First-principles data

* HgZn2SSe2 in P3m1, Hg-site Li, sublattice concentration 1/4: r2SCAN meta-GGA lattice constant a 3.974 angstrom, lattice constant c 10.08 angstrom, mean dopant-site bond length (CN = 4) 2.455 angstrom, atomic volume change ΔΩ/Ω0 -3.027 %
* rhombohedral barium cyanamide, C-site Al, sublattice concentration 1/12: r2SCAN meta-GGA computed largest Eg near the Fermi energy 2.432 eV, computed ε(lowest unoccupied) − ε(highest occupied) 0.100 eV